DFT results

* LiNbO3-type TiZnO3 (#161), Ir_Ti, 1 in 8: DFT (r2SCAN) substitution energy 8.17 eV
* TaSeTe (#156), 2D form, 4 layers: r2SCAN+D3(BJ) cleavage energy 0.49 J/m2
* CdHgMg2SSe3 (Cm): DFT-PBEsol volume 26.5 Å³/atom
* ordered In0.5Ga0.5S0.5Se0.5 (#31): DFT-PBEsol transverse speed of sound in a polycrystal 2.071 km/s, elastic Debye temperature 240.7 K